Simulation summary

Calculations on V5Pb in Cmmm with PET-OMat-S (machine-learned potential) (remark: without LO-TO splitting) yield a top optical phonon of 305 cm-1. Calculations on Ti3GaC in Pm-3m with PBEsol+DMFT yield a largest lasting moment of a d shell in the paramagnet of 0.145 μB, a largest instantaneous moment of a d shell of 1.598 μB and a mass enhancement of the quasiparticles of 1.204. Calculations on Y2NBi in P4/nmm ((110) in-plane biaxial strain of +1%) with r2SCAN yield a strain normal to the (110) plane of -0.249 %. Calculations on Al4S2Te3Se in P1 with r2SCAN yield a static permittivity of 8.3. Calculations on Al4PAs2Sb in Pmm2 with PBEsol (remark: doubtful) yield a static permittivity of 12.0. With PBEsol, we obtain for SrNb2O6 in C2/m (remark: doubtful) a hole mass (harmonic mean over directions) of 1.253 m_e. With r2SCAN, we obtain for BaMg2Cu2 in I4/mmm (under uniaxial strain of +1.5% in the [001] direction) a volume of 23.7 Å³/atom. Calculations on Ti2AuC in R-3m with MACE-MPA-0 (machine-learned potential) yield a volume of 14.2 Å³/atom. Calculations on BiSbO4 in I41/a with LDA yield a mean electron mass of 0.77 m_e. Calculations on Y3Zn2Al in P4/mmm with PBEsol yield a density of states within about 0.2 eV of the Fermi level of 0.849 states/eV per atom, a shear modulus (Hill average) of 37.13 GPa, a Young's modulus (Hill average) of 94.20 GPa, an elastic constant C11 of 95.15 GPa, an elastic constant C12 of 49.96 GPa and an elastic constant C13 of 57.28 GPa. Calculations on IrGa2 in Fm-3m with SCAN yield a density of states within about 0.2 eV of the Fermi level of 0.395 states/eV per atom and a mean Fermi velocity of 9.274 10⁵ m/s. With r2SCAN+D3(BJ), we obtain for HfZrAl in Pm a calculated band gap of 0.00 eV.